Calculated properties

Mg2Hf2Pt4SbAs3 (C2) (-2.4% biaxial strain in the (001) plane, other dimensions held) was studied in hybrid DFT (HSE06) (remark: doubtful: the gap is so narrow that the bands may be crossed or inverted), where its calculated band gap equals 0.12 eV.
TiB₂ (P6/mmm, hexagonal) (with the lattice vectors of CrB₂) was studied in DFT (PBEsol), where its calculated band gap equals 0.00 eV. As measured, unstrained TiB2 (P6/mmm) has a band gap of 0 eV (a metal, no gap).
Within AM05, MgAgAs-type TiPtGe ((110) biaxial strain, ε = -1.2%) is found to have a calculated band gap of 0.80 eV.
Within DFT (r2SCAN), Cd₃Y₄Fe₂ (P2/m, monoclinic) (with the lattice vectors of Mg₃Y₄Fe₂) is found to have a calculated band gap of 0.00 eV.
Within DFT (LDA), Ni₅Si (P6̄2m, hexagonal) is found to have a calculated band gap of 0.00 eV.
Within hybrid DFT (HSE06), Zn3Ga2Se6 (R3) is found to have a calculated band gap of 2.24 eV.
Cd₃ZnS₂Te₂ (R3m, rhombohedral) was studied in hybrid DFT (HSE06), where its calculated band gap equals 0.96 eV.
Within r2SCAN+D3(BJ), SiSe₂ (P3̄m1, trigonal) (with the lattice vectors of SiS₂) is found to have a calculated band gap of 0.34 eV. In experiments on unstrained SiSe2 (phase not stated), the band gap is 2.4 eV.
SnGe2SiO8 (Cmmm) was studied in HSE06@PBE, where its calculated band gap equals 3.77 eV.
Ba₃Al₂GeSi (Imm2, orthorhombic) was studied in DFT (PBEsol), where its calculated band gap equals 0.00 eV.
CaGeSe₂ (Fd3̄m, cubic) was studied in DD-PBE0, where its calculated band gap equals 2.26 eV.
Within HSE12s, Y₃Sc₃P₂As₃Sb (Cm, monoclinic) is found to have a calculated band gap of 0.00 eV.
MnRh₂In (P4/mmm, tetragonal) ((001) biaxial strain, ε = +1%) was studied in hybrid DFT (HSE06), where its calculated band gap equals 0.00 eV.
La₂GeI₂ (R3̄m, rhombohedral) (pressurized to 4 GPa) was studied in LDA (VWN) (remark: doubtful: the gap is so narrow that the bands may be crossed or inverted), where its calculated band gap equals 0.10 eV.
Within rSCAN, KAg2PCl6 (R3) (+2% biaxial strain in the (0001) plane) is found to have a calculated band gap of 2.95 eV.
NbRu₅CoAl₅ (I4̄m2, tetragonal) was studied in rSCAN, where its calculated band gap equals 0.00 eV.
In₂Si₂O₇ (Fd3̄m, cubic) (+2% biaxial (001) strain at constant perpendicular cell length) was studied in DFT (PBEsol), where its calculated band gap equals 1.58 eV.
In₅Ga₃Se₇S (P3m1, trigonal) ((0001) biaxial strain, ε = +2.4%) was studied in GW (G0W0@PBEsol) (remark: doubtful: a single step from semilocal orbitals may not be sound here), where its calculated band gap equals 0.65 eV.
Within DFT (r2SCAN), V₃RhGaTe₈ (R3m, rhombohedral) is found to have a calculated band gap of 0.00 eV.
Zr₈Co₃Cu (C222, orthorhombic) ((010) biaxial strain, ε = -1%) was studied in vdW-DF2, where its calculated band gap equals 0.00 eV.
cubic SrVO₃ (Pm3̄m, cubic) (under +6.75% shear between [110] and [001]) was studied in DFT (PBEsol), where its calculated band gap equals 0.00 eV.
Within PBE0, Ba₄YSbS₈ (Cmmm, orthorhombic) is found to have a calculated band gap of 1.96 eV.
C₁₀H₂₄Cu₂N₄O₈ (P1̄, triclinic) (pressurized to 8 GPa) was studied in MVS (remark: not the ground state), where its calculated band gap equals 0.25 eV.
Within PBEsol+D3(BJ), KLaSn₂O₆ (P4/mmm, tetragonal) (under uniaxial strain of +2.4% in the [100] direction, other dimensions fixed) is found to have a calculated band gap of 1.18 eV.
Within HSE06+SOC, C14H24N2NiO15P4 (C2/c) (at 2 GPa) is found to have a calculated band gap of 3.98 eV.
Within DFT (r2SCAN), CuAl (R-3m) is found to have a calculated band gap of 0.00 eV. Experimentally, CuAl (C2/m) has a band gap of 0 eV (metallic, no gap).
Within TPSS, Hf3TaSiGe (Aem2) is found to have a calculated band gap of 0.00 eV.
Within DFT (PBEsol), CdPb₄Se₅ (I4/mmm, tetragonal) ((110) biaxial strain, ε = -1%) is found to have a calculated band gap of 0.15 eV.
Within MN12-SX, C₇H₅Br₂NO₂ (P1̄, triclinic) (under uniaxial strain of +3% in the [001] direction, other dimensions fixed) is found to have a calculated band gap of 3.73 eV.
BaNiSi (P2₁3, cubic) was studied in DFT (PBEsol), where its calculated band gap equals 0.00 eV.
Within mBJ, Lu3YO6 (R-3) (on the lattice of Lu3ScO6) is found to have a calculated band gap of 6.10 eV.
Within vdW-DF-cx, Sc₃CoZn₂ (P4/mmm, tetragonal) is found to have a calculated band gap of 0.00 eV.